{"compound": "TaAs2", "space_group": "C2/m, no. 12", "method": "r2SCAN", "magnetic moment per atom [μB per atom]": 0.0}
{"compound": "Mn4Zn3Ga", "space_group": "Im-3m", "method": "r2SCAN", "bulk elastic modulus [GPa]": 82}
{"compound": "FeVO3", "space_group": "C2/m, no. 12", "method": "r2SCAN", "formation enthalpy [eV atom⁻¹]": -2.1}
{"compound": "InWO", "space_group": "R-3m", "method": "r2SCAN", "magnetic moment per atom [μB per atom]": 0.0}
{"compound": "Ti2WO7", "space_group": "P2/c", "method": "r²SCAN+rVV10", "formation enthalpy [eV atom⁻¹]": -2.9}
{"compound": "FeScO3", "space_group": "P63cm, no. 185", "method": "r²SCAN+U", "stabilization energy of the best altermagnetic state over the best non-altermagnetic state [meV per magnetic atom]": 0.0}
{"compound": "Zr2Mn3Be14", "space_group": "R-3m, no. 166", "method": "r2SCAN", "formation enthalpy [eV atom⁻¹]": -0.1}
{"compound": "Heusler Rh2MnGe", "space_group": "Fm-3m", "system": "(221) surface", "method": "r2SCAN", "surface energy σ [J/m²]": 1.8}
{"compound": "SrCaAu2As2", "space_group": "Pmma, no. 51", "system": "start: HSE06", "method": "G0W0 from HSE06 with spin-orbit coupling", "class margin from G₀W₀ quasiparticle energies [eV]": 0.82, "E_inv (G0W0, negative for inverted bands) [eV]": -0.82, "lasting inversion energy from one-shot GW [eV]": -0.82}
{"compound": "In5Ge3", "space_group": "P-3m1, no. 164", "method": "r2SCAN", "calculated E_gap [eV]": 0.0}
{"compound": "orthorhombic GdTiO3", "method": "r²SCAN+DMFT on the frontier bands at 600 K", "instantaneous m_loc along one axis (DMFT, frontier bands) [μB]": 1}
{"compound": "SrW5Ge3", "space_group": "Pmma, no. 51", "method": "r2SCAN", "density [g cm⁻³]": 12.02, "energy above the lowest-energy combination of other phases [meV atom⁻¹]": 130, "cohesive energy of the solid [eV atom⁻¹]": 5.98, "N(EF) [per eV per atom]": 0.40}